When the Ti solute–vacancy exchange jump into a neighboring Al site of cubic Al (space group #225) (2.83 Å jump with fractional vector 0, 0.5, 0.5) is calculated with RPBE + a wind-force scattering model (remark: the same calculation in r2SCAN missed its lab check), the electromigration wind-force coefficient K, Z*_wind × ρ, with j parallel to the jump vector (negative = force in the direction of electron flow) is -704 μΩ-cm.
When an O atom (bonded to 1 In, 1 Ga and 1 Zn at 1.81 to 2.08 Å) in amorphous In-Ga-Zn oxide (In:Ga:Zn = 5:1:6) (defect-free, quenched sample 4) is calculated with r2SCAN with semicore states (remark: such values missed their lab check; a learned potential made the glass), the electric quadrupole coupling constant C_Q of the O-17 nucleus is 5.26 MHz.